Calculated properties

formula; space group; system; functional; shortest B-Ta interatomic distance [angstrom]; d(B–V_C) with the vacancy at the nearest ideal C site [angstrom]
CTa; Fm-3m; B trapped at a vacancy of C, B in 6-fold Ta coordination; DFT-r2SCAN; 2.24; 0.00